Calculated properties

When O on C's site next to Ti on Si's site in 4H-SiC in P63mc (in its lowest form at each charge) is calculated with HSE06 (remark: the spin is unsure; not checked against measurements), the V_rel (q = 0) is 5.8 Å^3, the rate of change of formation energy with (001) in-plane biaxial tensile strain at charge 0 is -101 meV/%, the rate of change of the formation energy with uniaxial-stress tensile strain along [100], q = 0, lowest value over orientations is -66 meV/% and the rate of change of the formation energy with uniaxial-stress tensile strain along [100], q = 0, highest value over orientations is 11 meV/%.
When interstitial Ti in rutile GeO2 in P42/mnm (in the lowest form on its migration path) is calculated with HSE06 (remark: not checked against measurements), the Ω_rel for q = +2 with EF at the valence-band maximum is 26.9 Å^3 and the relaxation volume at charge +2, Fermi level at the bottom of the conduction band is 43.8 Å^3.
When the In-In pair (In_{Hf}–In_{Hf}) in monoclinic HfO₂ in #14 (energetically preferred configuration in each charge state) is calculated with HSE06 (remark: the pair may not be bound; not checked against measurements), the Ω_rel for q = -2 with EF at the valence-band maximum is 7.6 Å^3, the relaxation volume at charge -2, Fermi level at the bottom of the conduction band is 7.5 Å^3, the change in formation energy per unit tensile biaxial strain in the (001) plane for charge state -2 with the Fermi level at the valence band maximum is -161 meV/% and the slope of defect formation energy vs. tensile strain, uniaxial stress along [100], charge -2, Fermi level at the valence band edge is -115 meV/%.
When the Ge-C pair (Ge_{Al}–C_{Al}) in α-Al₂O₃ (energetically preferred configuration in each charge state) is calculated with DD-r2SCAN (remark: not checked against measurements), the V_rel (q = 0) is 0.9 Å^3, the rate of change of formation energy with (001) in-plane biaxial tensile strain at charge 0 is 38 meV/% and the formation energy change per unit tensile strain under [100] uniaxial stress, defect charge 0 is 13 meV/%.
We ran HSE06 on the H-Cd pair (Hᵢ–Cd_{Ga}) in zinc-blende GaP in #216 (energetically preferred configuration in each charge state) (remark: not checked against measurements) and found that its V_rel (q = 0) is 17.8 Å^3, its rate of change of formation energy with (001) in-plane biaxial tensile strain at charge 0 is -112 meV/%, its rate of change of the formation energy with uniaxial-stress tensile strain along [110], q = 0, lowest value over orientations is -57 meV/% and its rate of change of the formation energy with uniaxial-stress tensile strain along [110], q = 0, highest value over orientations is -52 meV/%.
When the S-Mg pair (S_{N}–Mg_{Al}) in w-AlN (energetically preferred configuration in each charge state) is calculated with DD-r2SCAN (remark: not checked against measurements), the V_rel (q = 0) is 16.0 Å^3, the rate of change of formation energy with (001) in-plane biaxial tensile strain at charge 0 is -378 meV/% and the formation energy change per unit tensile strain under [100] uniaxial stress, defect charge 0 is -135 meV/%.
We ran r2SCAN on the Na-C pair (Naᵢ–C_{O}) in alpha-quartz O₂Si (energetically preferred configuration in each charge state) (remark: not checked against measurements) and found that its Ω_rel for q = -1 with EF at the valence-band maximum is 26.5 Å^3, its relaxation volume at charge -1, Fermi level at the bottom of the conduction band is 11.6 Å^3, its change in formation energy per unit tensile biaxial strain in the (001) plane for charge state -1 with the Fermi level at the valence band maximum is -110 meV/%, its minimum ∂E_form/∂ε over orientations, uniaxial tension along [100] with lateral relaxation, charge state -1, Fermi level at Ev is -65 meV/% and its maximum strain derivative of the defect formation energy over orientations, uniaxial tension along [100], charge state -1, Fermi level at the VBM is -24 meV/%.